Calculated properties

VO2 (space group Fmm2), on the lattice of TaO2 / r2SCAN+D3(BJ) / calculated band gap 0.00 eV [lab value: unstrained VO2 (monoclinic, P21/c): band gap = 0.7 eV (low-temperature semiconducting phase)]